[PBE+D3] 3C-SiC: shear modulus (Hill average) = 188.2 GPa, Young's modulus (Hill average) = 438.8 GPa, energy relative to the P63mc structure = 0.27 meV/atom, Poisson's ratio (Hill average) = 0.166, Vickers hardness (empirical estimate) = 28.42 GPa; vs expt.: shear modulus 168 GPa (β, single crystal, unrelaxed, resolved on {111}<110> slip system, from measured elastic constants), Young's modulus 480 GPa (β, zincblende), Poisson's ratio 0.19 (β), Knoop hardness 2540 kgf/mm² (beta, CVD, 500 g load)
[MACE-MPA-0 (machine-learned potential)] Ag2TaNbO6 [R3]: shear modulus (Hill average) = 39.04 GPa, Young's modulus (Hill average) = 105.9 GPa, elastic constant C11 = 201.8 GPa, elastic constant C12 = 103.2 GPa, elastic constant C13 = 82.62 GPa, elastic constant C33 = 176.9 GPa
[MACE-MPA-0 (machine-learned potential)] IrNi2Cu [I4/mmm, tetragonal]: shear modulus (Hill average) = 93.52 GPa, Young's modulus (Hill average) = 245.7 GPa, highest zone-centre vibration of the computed cell = 237.5 cm⁻¹, energy relative to the Pmmm order = -18.07 meV/atom, Poisson's ratio (Hill average) = 0.313, longitudinal speed of sound in a polycrystal = 5.201 km/s
[DFT (PBE)] KBa4Bi3O [I4/mcm, tetragonal]: shear modulus (Hill average) = 15.11 GPa, Young's modulus (Hill average) = 37.12 GPa, elastic constant C11 = 42.77 GPa, elastic constant C12 = 9.99 GPa, elastic constant C13 = 14.28 GPa